Calculated properties

With transition-state theory on r2SCAN+rVV10, we obtain for the etch step (*Ge)GeCl3 → *GeCl + GeCl2(g) (GeCl2 leaving; once the site has reacted with 2 HCl) on Ge(100)-(2×1), with one H on each dimer atom (1.28 nm² cell) (remark: this method missed its lab check on barriers; the products lie above the transition state) a log10 of the barrier-crossing rate constant in s⁻¹ at 25 °C of -0.4, a log10 of the barrier-crossing rate constant in s⁻¹ at 250 °C of 5.6 and a log10 of the barrier-crossing rate constant in s⁻¹ at 600 °C of 8.7.
With transition-state theory on rev-vdW-DF2//r2SCAN+rVV10, we obtain for the etch step (*GeH)(*Si)2Si(OH) + HF(g) + HF(g) → (*Si)2SiF(OH) + *GeH2 + HF(g) (HF breaking the Si-Ge dimer bond, with a second HF as the proton's relay) on Si0.5Ge0.5(100) with each Si–Ge dimer capped by OH at Si and H at Ge, alternating sides along the row (target Si bound before the step to O at 1.66 Å, Ge at 2.47 Å and two Si neighbours at 2.35 and 2.36 Å, 2.47 Å bond severed, in-plane cell area 1.22 nm²) (remark: r2SCAN+rVV10 missed its lab check on barriers; a higher saddle may lie on the way; one random arrangement of the alloy) a log10(k/s⁻¹) for barrier crossing from the adsorbed state at 25 °C of -10.0, a log10(k/s⁻¹) for barrier crossing from the adsorbed state at 250 °C of -0.3 and a log10(k/s⁻¹) for barrier crossing from the adsorbed state at 600 °C of 4.9.